DFT results

At the r2SCAN+rVV10 level, zinc blende AlN with Zn on 4.17% of the cation sites and Hf on 4.17% of the cation sites (stress-free, one quasi-random Al44Zn2Hf2N48 cell) shows an effective CN of Al of 4.0, a mean Al bond length of 1.893 Å, an effective CN of Hf of 4.0, a mean Hf bond length of 2.026 Å, an effective CN of Zn of 3.9 and a mean Zn bond length of 2.020 Å.
At the r2SCAN+rVV10 level, Al,Ta co-doped antipolar orthorhombic Pbca HfO₂ with 6.25% Al and 6.25% Ta on the cation sites (stress-free, one quasi-random Hf28Al2Ta2O64 cell) shows an effective CN of Al of 5.4, a mean Al bond length of 1.976 Å, an effective CN of Hf of 6.8, a mean Hf bond length of 2.130 Å, an effective CN of Ta of 6.7 and a mean Ta bond length of 2.045 Å.
At the r2SCAN+rVV10 level, wurtzite Al0.75Sc0.25N with Gd on 12.5% of the cation sites (stress-free, one quasi-random Al30Sc12Gd6N48 cell) shows an effective CN of Al of 3.9, a mean Al bond length of 1.913 Å, an effective CN of Gd of 4.1, a mean Gd bond length of 2.247 Å, an effective CN of Sc of 4.0 and a mean Sc bond length of 2.093 Å.
At the r2SCAN+rVV10 level, layered hexagonal (held flat) AlN with Y on 25% of the cation sites (stress-free, one quasi-random Al36Y12N48 cell) shows an effective CN of Al of 4.1, a mean Al bond length of 1.962 Å, an effective CN of Y of 4.7, a mean Y bond length of 2.235 Å, an effective CN of N of 3.9 and a mean N bond length of 2.000 Å.
According to r2SCAN+rVV10, zinc and silicon co-doped AlN, hexagonal BN-like polymorph with planarity enforced, 8.33% and 8.33% of cation sites respectively (clamped to the wurtzite phase's (0001) plane at -1% biaxial strain, one quasi-random Al40Zn4Si4N48 cell) has an effective CN of Al of 3.3, a mean Al bond length of 1.797 Å, an effective CN of Zn of 3.2, a mean Zn bond length of 1.870 Å, an effective CN of Si of 3.3 and a mean Si bond length of 1.702 Å.
According to r2SCAN+rVV10, titanium-doped, cation-deficient Al₀.₇₅Sc₀.₂₅N, hexagonal BN-like polymorph with planarity enforced, 18.8% dopant and 6.25% compensating vacancies on cation sites (stress-free, one quasi-random Al24Sc12Ti9N48 cell) has an effective CN of Al of 4.4, a mean Al bond length of 1.966 Å, an effective CN of Ti of 4.6, a mean Ti bond length of 1.971 Å, an effective CN of Sc of 4.7 and a mean Sc bond length of 2.105 Å.
At the r2SCAN+rVV10 level, ZB Al₀.₆₇Sc₀.₃₃N:Zn (Zn on 12.5% of cation sites, compensating V_N on 4.17% of N sites) (stress-free, one quasi-random Al26Sc16Zn6N46 cell) shows an effective CN of Al of 3.9, a mean Al bond length of 1.906 Å, an effective CN of Sc of 3.8, a mean Sc bond length of 2.070 Å, an effective CN of Zn of 3.2 and a mean Zn bond length of 1.963 Å.
At the r2SCAN+rVV10 level, non-polar orthorhombic (Pbcn) HfO2 with Al on 6.25% of the cation sites and Nb on 6.25% of the cation sites (stress-free, one quasi-random Hf28Al2Nb2O64 cell) shows an effective CN of Al of 5.8, a mean Al bond length of 1.953 Å, an effective CN of Hf of 5.8, a mean Hf bond length of 2.077 Å, an effective CN of Nb of 5.6 and a mean Nb bond length of 1.981 Å.
At the r2SCAN+rVV10 level, cubic rocksalt (B1) AlN with zinc and vanadium substituting 33.3% and 16.7% of the cations, respectively (stress-free, one quasi-random Al24Zn16V8N48 cell) shows an effective CN of Al of 5.7, a mean Al bond length of 2.032 Å, an effective CN of V of 4.2, a mean V bond length of 1.899 Å, an effective CN of Zn of 5.7 and a mean Zn bond length of 2.142 Å.
At the r2SCAN+rVV10 level, sphalerite-type Al₀.₆₇Sc₀.₃₃N with La occupying 16.7% of the cation sublattice (stress-free, one quasi-random Al24Sc16La8N48 cell) shows an effective CN of Al of 3.9, a mean Al bond length of 1.930 Å, an effective CN of Sc of 3.9, a mean Sc bond length of 2.088 Å, an effective CN of La of 3.9 and a mean La bond length of 2.366 Å.
According to r2SCAN+rVV10, wurtzite AlN with Lu on 41.7% of the cation sites (stress-free, one quasi-random Al28Lu20N48 cell) has an effective CN of Al of 3.9, a mean Al bond length of 1.924 Å, an effective CN of Lu of 4.0, a mean Lu bond length of 2.168 Å, an effective CN of N of 3.6 and a mean N bond length of 1.987 Å.
At the r2SCAN+rVV10 level, m-phase Hf₀.₅Zr₀.₅O₂ (P21/c), Al dopant at 6.25% of cation sites, O vacancies at 1.56% (charge-compensating) and 1.56% (uncompensated) of O sites (stress-free, one quasi-random Hf15Zr15Al2O62 cell) shows an effective CN of Al of 5.2, a mean Al bond length of 1.923 Å, an effective CN of Hf of 6.6, a mean Hf bond length of 2.122 Å, an effective CN of Zr of 6.4 and a mean Zr bond length of 2.130 Å.
At the r2SCAN+rVV10 level, halite-type Al₀.₈₃Sc₀.₁₇N with lanthanum replacing 4.17% of the host cations (stress-free, one quasi-random Al38Sc8La2N48 cell) shows an effective CN of Al of 5.5, a mean Al bond length of 2.040 Å, an effective CN of Sc of 5.8, a mean Sc bond length of 2.178 Å, an effective CN of La of 5.9 and a mean La bond length of 2.343 Å.
According to r2SCAN+rVV10, AlN with 8.33% cation-site La doping in the layered-hexagonal (h-BN-type) phase, layers held planar (clamped to the wurtzite phase's (0001) plane at 0% biaxial strain, one quasi-random Al44La4N48 cell) has an effective CN of Al of 3.5, a mean Al bond length of 1.832 Å, an effective CN of La of 3.9, a mean La bond length of 2.256 Å, an effective CN of N of 3.2 and a mean N bond length of 1.831 Å.
According to r2SCAN+rVV10, aluminum-doped Hf₀.₅Zr₀.₅O₂, monoclinic P21/c polymorph, 6.25% cation-site substitution, 1.56% of O sites vacant as compensation (clamped to the polar phase's (111) plane at -1% biaxial strain, in its own lowest orientation, one quasi-random Hf15Zr15Al2O63 cell) (remark: the monoclinic phase is strongly distorted) has an effective CN of Al of 4.6, a mean Al bond length of 1.862 Å, an effective CN of Hf of 6.3, a mean Hf bond length of 2.112 Å, an effective CN of Zr of 6.2 and a mean Zr bond length of 2.122 Å.
According to r2SCAN+rVV10, zinc and titanium co-doped Al₀.₆₇Sc₀.₃₃N, hexagonal BN-like polymorph with planarity enforced, 4.17% and 4.17% of cation sites respectively (stress-free, one quasi-random Al28Sc16Ti2Zn2N48 cell) has an effective CN of Al of 4.5, a mean Al bond length of 1.975 Å, an effective CN of Sc of 4.8, a mean Sc bond length of 2.112 Å, an effective CN of Ti of 4.8 and a mean Ti bond length of 1.997 Å.